Computed values

HfTi2 (Cmcm) by r2SCAN meta-GGA → Re(ε) at 633 nm -1.0, imaginary part of the relative permittivity at 633 nm 30
Hf6IrTe2 (P-62m) by r2SCAN meta-GGA → Re(ε) at 633 nm -1.2, imaginary part of the relative permittivity at 633 nm 22
Sr2Tc2Ge2N (C2/m) by r2SCAN meta-GGA → Re(ε) at 633 nm 4.2, imaginary part of the relative permittivity at 633 nm 15
InZrTe (P4/nmm) by r2SCAN meta-GGA → Re(ε) at 633 nm 7.9, imaginary part of the relative permittivity at 633 nm 10
CaPd5In7 (Imm2) by r2SCAN meta-GGA → Re(ε) at 633 nm -9.7, imaginary part of the relative permittivity at 633 nm 15
Au3Sn2Bi (P21/m) by r2SCAN meta-GGA → Re(ε) at 633 nm -29, imaginary part of the relative permittivity at 633 nm 19
Pt2SbS4 (I41/a) by r2SCAN meta-GGA → Re(ε) at 633 nm 17, imaginary part of the relative permittivity at 633 nm 6.3
VMo5Cr4 (P4/mmm) by r2SCAN meta-GGA → Re(ε) at 633 nm 3.3, imaginary part of the relative permittivity at 633 nm 34
WRh2Cu (Pmmn) by r2SCAN meta-GGA → Re(ε) at 633 nm 9.4, imaginary part of the relative permittivity at 633 nm 36
Sr3Sb2O (Cmcm) by r2SCAN+rVV10 → Re(ε) at 633 nm 2.0, imaginary part of the relative permittivity at 633 nm 0.91
Mg2ZrZn9 (R-3m) by r2SCAN meta-GGA → Re(ε) at 633 nm 2.9, imaginary part of the relative permittivity at 633 nm 28
Ba6Sn2NF (Fm-3m) by r2SCAN+rVV10 → Re(ε) at 633 nm 7.5, imaginary part of the relative permittivity at 633 nm 12
LaRh6Ge3As (P-6m2) by r2SCAN meta-GGA → Re(ε) at 633 nm 3.9, imaginary part of the relative permittivity at 633 nm 23
LaCuSn (P63/mmc) by r2SCAN meta-GGA → Re(ε) at 633 nm 1.4, imaginary part of the relative permittivity at 633 nm 13
PdPtBi2 (P-3m1) by r2SCAN meta-GGA → Re(ε) at 633 nm -14, imaginary part of the relative permittivity at 633 nm 17
Mn3Ga (P4mm) by r2SCAN meta-GGA → Re(ε) at 633 nm -1.5, imaginary part of the relative permittivity at 633 nm 21